At the DFT (PBE) level, the (110) CsCl-type AgLi surface (6.7 Å thick layer) shows a mean distance to the nearest neighbour of 2.700 Å, a distance between the film's outermost nuclei of 4.706 Å and a shortest distance between two atoms of 2.642 Å. According to DFT (PBE), a thin film exposing the (110) face of GaSb (gallium antimonide) (~11 Å thick, outermost Sb replaced by As) has a mean distance to the nearest neighbour of 2.589 Å, a height between the outermost atoms of 8.803 Å and a distance from a replaced site to the nearest atom of the rest of the film of 2.502 Å.